Simulation summary

PbSe, sheet, +1% uniaxial strain in its plane, at right angles to a shortest lattice vector, other dimensions held by revPBE -> direction-averaged hole mass m_h (harmonic mean) 0.128 m_e
hexagonal aluminum nitride in P-6m2 by DFT (LDA) -> bulk modulus 119 GPa [measured: AlN (P63mc): bulk modulus 201 GPa (ceramic, hot pressed, 1% porosity)]